crystal & space group & case & method & remark & result \\
\hline
PbBrI & P2$_{1}$/m & +2% biaxial strain parallel to (100), zero out-of-plane strain & rVV10 & without LO-TO splitting & top optical phonon 113 cm-1 \\
MgVPO$_{2}$F$_{8}$ & Cm & - & GW (G₀W₀@r²SCAN) & - & calculated smallest direct gap 6.846 eV \\